First-principles data

Compound  Symmetry  System  Functional  Average isomer shift relative to Ir metal [mm/s]
Ba₄SrIr₃O₁₂  C2/m  193Ir Mössbauer effect  DFT (r2SCAN)  -0.22